We ran r2SCAN on an H atom (of a hydroxyl; nearest O at 1.001 and 1.71 Å; its O has Ga at 1.96 Å (which has 4 O), In at 2.27 Å (6 O), In at 2.30 Å (6 O)) at interstitial H (charge +1; as a hydroxyl; nearest metals Zn at 2.4 Å, In at 2.6 Å, Ga at 2.6 Å, In at 2.8 Å and In at 3.1 Å) in a-InGaZnO (In:Ga:Zn = 5:1:3) (remark: such values missed their lab check, which had only other elements; a learned potential made the glass) and found that its ²H NMR quadrupolar coupling parameter C_Q is 0.190 MHz and its asymmetry η_Q of the quadrupole coupling tensor is 0.08.
When the reaction H₂* + Br* → HBr* + H* on N/Ti-terminated TiN(100) is calculated with rev-vdW-DF2 (remark: freeing the products takes more than this barrier; a reactant or product has no intact minimum), the breaking H–H bond length in the transition state is 3.90 angstrom, the hydrogen-bromine distance in the activated complex (bond being formed) is 1.44 angstrom, the magnitude of the TS imaginary frequency with the slab atoms held fixed is 189 1/cm, the q_ads(TS), net Bader charge is -0.50 e and the ΔE_ZPE‡ for the forward reaction is -0.05 eV.
When wurtzite Zn0.67Mg0.33O with Na on 4.17% of the cation sites and compensating vacancies on 2.08% of the O sites (stress-free, one quasi-random Zn30Mg16Na2O47 cell, single domain) is calculated with r2SCAN (remark: not checked against measurements), the 33 component of the piezoelectric stress tensor e is 1.47 C/m2, the 31 component of the piezoelectric stress tensor e is -0.58 C/m2, the 15 component of the piezoelectric stress tensor e is -0.44 C/m2 and the e31,f is -1.41 C/m2.
We ran r²SCAN+rVV10 on the reaction Hf(NMe2)4 → C8H23HfN4* + H* (by C-H scission; Hf(NMe2)4 = tetrakis(dimethylamido)hafnium) at a full inhibitor layer of aniline (bound by aniline → C6H6N* + ½ H2; 2.0 per nm²) on bare Co(0001) (1.47 nm² cell) (remark: an unconfirmed saddle; the inhibitors move aside, over an unknown barrier) and found that its interatomic distance between the reacting carbon and hydrogen atoms at the transition state is 1.52 angstrom, its interatomic distance between the reacting hydrogen and cobalt atoms at the transition state is 1.89 angstrom and its interatomic distance between the reacting carbon and cobalt atoms at the transition state is 3.23 angstrom.